First-principles data

SbO2At [Cmcm, #63], under biaxial strain of -1% in the (001) plane / r2SCAN+D3(BJ) / energy relative to the unstrained structure 2.436 meV atom⁻¹ / mean in-plane normal stress in the tension-positive convention -2.034 GPa
Cd3HgZn2Se6 [Cm, #8] / HSE06 / atomic volume 27.0 A^3/atom
Cd8S2Te3Se3 [P1, #1] / PBEsol / atomic volume 29.3 A^3/atom
La4N2S3 [C2/c, #15], +3% strain applied along the [010] axis / PET-MAD-S 1.6 (machine-learned potential) / energy relative to the unstrained structure 6.006 meV atom⁻¹ / uniaxial normal stress (compression negative) 2.632 GPa